DFT results

DFT (PBEsol) predicts that AlGaTi6C2 in P4/mmm has a density of states within about 0.2 eV of the Fermi level of 0.601 states/eV per atom.
DFT-LDA predicts that Pb2ZrNbO6 in P4/mmm has a density of states within about 0.2 eV of the Fermi level of 0.384 states/eV per atom.
DFT-LDA predicts that CaAl2Ge2 in P-3m1 (+1.6% uniaxial strain along [0001], other dimensions held) has a density of states within about 0.2 eV of the Fermi level of 0.114 states/eV per atom, an energy relative to the unstrained cell of 1.725 meV/atom and a uniaxial stress, positive in tension of 1.609 GPa.
DFT (PBEsol) predicts that SnAlGe2 in Pmm2 has a density of states within about 0.2 eV of the Fermi level of 0.398 states/eV per atom and a mean Fermi velocity of 9.467 10⁵ m/s.